{"formula": "Sn2PSe2", "sg": "No. 166", "xc": "MS0", "electronic density of states near the Fermi level (within about 0.2 eV) [states/eV per atom]": 0.221}
{"formula": "RhNaF6", "sg": "No. 148", "case": "-0.5% biaxial strain parallel to (0001)", "xc": "r2SCAN meta-GGA", "electronic density of states near the Fermi level (within about 0.2 eV) [states/eV per atom]": 0.684, "spin polarization near the Fermi level [%]": -100, "largest atomic spin magnetic moment [μ_B]": 1.230, "average in-plane normal stress (+ tensile, − compressive) [GPa]": -0.139}
{"formula": "Nb2WGe2Si4", "sg": "No. 12", "case": "under uniaxial strain of +3% in the [001] direction, other dimensions fixed", "xc": "r2SCAN meta-GGA", "electronic density of states near the Fermi level (within about 0.2 eV) [states/eV per atom]": 0.265, "energy relative to the unstrained structure [meV/atom]": 16.01, "axial stress under uniaxial loading (tensile positive) [GPa]": 11.12}
{"formula": "AlGaPt2Zr2", "sg": "No. 187", "case": "strained +4.5% in shear between [1-100] and [0001]", "xc": "DFT (PBEsol)", "electronic density of states near the Fermi level (within about 0.2 eV) [states/eV per atom]": 0.540, "energy relative to the unstrained structure [meV/atom]": 4.158, "tangential stress [GPa]": 1.903}
{"formula": "NbLa4As2Te", "sg": "No. 10", "xc": "r2SCAN meta-GGA", "electronic density of states near the Fermi level (within about 0.2 eV) [states/eV per atom]": 0.939, "VRH shear modulus G [GPa]": 25.78, "aggregate Young's modulus Y (VRH) [GPa]": 67.16, "Poisson's ratio (Voigt–Reuss–Hill average)": 0.303, "isotropic aggregate V_P [km s⁻¹]": 3.828, "v_t (polycrystal) [km s⁻¹]": 2.036}
{"formula": "Ga4Pd2CaSrSi2", "sg": "No. 5", "xc": "optB88-vdW", "electronic density of states near the Fermi level (within about 0.2 eV) [states/eV per atom]": 0.293}
{"formula": "Ag2CdPd4", "sg": "No. 71", "xc": "HSE06 hybrid DFT", "electronic density of states near the Fermi level (within about 0.2 eV) [states/eV per atom]": 0.243}
{"formula": "MnP-type ZrTe", "sg": "Pnma", "case": "at 1 GPa", "xc": "MS-PBEl", "electronic density of states near the Fermi level (within about 0.2 eV) [states/eV per atom]": 0.396}
{"formula": "Cu3AsCl3", "sg": "No. 6", "xc": "GAM", "electronic density of states near the Fermi level (within about 0.2 eV) [states/eV per atom]": 0.152}
{"formula": "Pt2YP2", "sg": "No. 129", "xc": "DFT-LDA", "electronic density of states near the Fermi level (within about 0.2 eV) [states/eV per atom]": 0.239}
{"formula": "Au4ScCa3", "sg": "No. 123", "case": "-1.5% biaxial strain parallel to (001)", "xc": "r2SCAN meta-GGA", "electronic density of states near the Fermi level (within about 0.2 eV) [states/eV per atom]": 0.672, "average in-plane normal stress (+ tensile, − compressive) [GPa]": -1.473}
{"formula": "AlAsS2", "sg": "No. 13", "xc": "HSE06 hybrid DFT", "electronic density of states near the Fermi level (within about 0.2 eV) [states/eV per atom]": 0.114}